| crystal | space group | case | theory | volume [A^3/atom] |
|---|---|---|---|---|
| TiWGe | P-62m, hexagonal | - | DFT-r2SCAN | 15.7 |
| MnZnTe2 | Cm, monoclinic | under biaxial strain of -0.75% in the (010) plane | MACE-MPA-0 (machine-learned potential) | 31.1 |